{"formula": "AlGa5Co6", "sg": "Cmmm, No. 65", "xc": "N12", "remark": "doubtful: it includes the strain energy of another functional's geometry", "formation energy [eV per atom]": -0.54}
{"formula": "Al2Nb3ZrC2", "sg": "P3m1, No. 156", "xc": "TM", "remark": "doubtful: it includes the strain energy of another functional's geometry", "formation energy [eV per atom]": -0.64}
{"formula": "Al5Ru6Mo", "sg": "Immm, No. 71", "xc": "LDA", "remark": "doubtful: it includes the strain energy of another functional's geometry", "formation energy [eV per atom]": -0.58}
{"formula": "PtBaGe3", "sg": "I4mm, No. 107", "xc": "r2SCAN", "formation energy [eV per atom]": -0.68}
{"formula": "MgIn2", "sg": "P-62m", "xc": "LDA", "remark": "doubtful: it includes the strain energy of another functional's geometry", "formation energy [eV per atom]": -0.05}
{"formula": "NiZr2S4", "sg": "Cm, No. 8", "xc": "PBEsol", "formation energy [eV per atom]": -1.46}
{"formula": "AlGeTe3", "sg": "P-31m, No. 162", "xc": "r2SCAN", "remark": "doubtful: it includes the strain energy of another functional's geometry", "formation energy [eV per atom]": -0.30}
{"formula": "InZn6Sr2", "sg": "P-3m1, No. 164", "xc": "LDA", "remark": "doubtful: it includes the strain energy of another functional's geometry", "formation energy [eV per atom]": -0.21}
{"formula": "Bi4STeSe4", "sg": "Cm, No. 8", "xc": "rev-vdW-DF2", "formation energy [eV per atom]": -0.37}
{"formula": "Ag2BaGeSe2S2", "sg": "Fmm2, No. 42", "xc": "PBEsol", "formation energy [eV per atom]": -0.74}
{"formula": "YSc2N3", "sg": "Pmmn", "xc": "r2SCAN", "formation energy [eV per atom]": -2.07}
{"formula": "Co4Ru2Ni2Si3Ge", "sg": "Pm, No. 6", "xc": "r2SCAN", "formation energy [eV per atom]": -0.31}
{"formula": "Ta3Te2Se4", "sg": "Cm, No. 8", "xc": "r2SCAN", "remark": "doubtful: it includes the strain energy of another functional's geometry", "formation energy [eV per atom]": -0.74}
{"formula": "Fe2Co3Ni3B4", "sg": "Amm2", "xc": "r2SCAN", "remark": "doubtful: it includes the strain energy of another functional's geometry", "formation energy [eV per atom]": -0.21}
{"formula": "1T-CrTe2", "xc": "rev-vdW-DF2", "formation energy [eV per atom]": -0.15}
{"formula": "HMnCl3", "sg": "P-1, No. 2", "xc": "r2SCAN", "remark": "not the ground state; doubtful: it includes the strain energy of another functional's geometry", "formation energy [eV per atom]": -1.18}
{"formula": "Zn3Cu2PtHf3", "sg": "P-62m, No. 189", "xc": "r²SCAN+SOC", "remark": "doubtful: it includes the strain energy of another functional's geometry", "formation energy [eV per atom]": -0.42}
{"formula": "Ga2In4SbP5", "sg": "C2/m, No. 12", "xc": "LDA", "remark": "doubtful: it includes the strain energy of another functional's geometry", "formation energy [eV per atom]": 0.01}
{"formula": "NbMoAs4", "sg": "P2/m", "xc": "r2SCAN", "formation energy [eV per atom]": -0.44}
{"formula": "Nb5Ge", "sg": "Cmmm, No. 65", "xc": "r²SCAN+SOC", "formation energy [eV per atom]": -0.19}
{"formula": "AlInS3", "sg": "C2/m, No. 12", "xc": "PBEsol+D3(BJ)", "remark": "doubtful: it includes the strain energy of another functional's geometry", "formation energy [eV per atom]": -0.81}
{"formula": "Sc2SbTe", "sg": "P4/mmm, No. 123", "xc": "PET-OMAD-S (machine-learned potential)", "formation energy [eV per atom]": -1.13}
{"formula": "Ga4La3", "sg": "Immm, No. 71", "xc": "PBEsol", "formation energy [eV per atom]": -0.65}
{"formula": "PbLa5SiO12", "sg": "C2, No. 5", "xc": "MACE-MPA-0 (machine-learned potential)", "formation energy [eV per atom]": -3.01}
{"formula": "Ga2In3As3PSb", "sg": "Cm, No. 8", "xc": "SevenNet-l3i5+D3(BJ) (machine-learned potential)", "formation energy [eV per atom]": -0.15}
{"formula": "HfCs2Cl4Br2", "sg": "C2/m, No. 12", "xc": "PBEsol", "formation energy [eV per atom]": -1.99}
{"formula": "Zn2Pt3", "sg": "R-3m, No. 166", "xc": "SevenNet-l3i5 (machine-learned potential)", "formation energy [eV per atom]": -0.41}
{"formula": "HfGaAl", "sg": "P4/nmm", "xc": "LDA", "formation energy [eV per atom]": -0.44}
{"formula": "TiZr2Ge2", "sg": "P4/mbm, No. 127", "xc": "PBEsol", "formation energy [eV per atom]": -0.85}
{"formula": "Ru4Al5Ge", "sg": "Cmmm", "xc": "SCAN", "remark": "doubtful: it includes the strain energy of another functional's geometry", "formation energy [eV per atom]": -0.74}
{"formula": "Cu2PtPd2", "sg": "Pm, No. 6", "xc": "PET-OMat-S (machine-learned potential)", "formation energy [eV per atom]": -0.05}
{"formula": "Au2AgCuBa4O8", "sg": "I4/mmm, No. 139", "xc": "PBEsol", "formation energy [eV per atom]": -1.53}